Simulation summary

r²SCAN ΔSCF run on Cd1 Te1, Ge_Cd center, charge 0, atom: Te with 3 Cd at 2.84 Å and 1 Ge at 2.89 Å, 2.9 Å from the defect (remark: such values missed their lab check, which had only other elements) finished: core-level Te 3d binding-energy shift (relative to the perfect crystal) = -0.11 eV, initial-state part of the Te 3d shift (relative to the perfect crystal) = 0.04 eV, final-state (screening) part of the Te 3d shift (relative to the perfect crystal) = -0.15 eV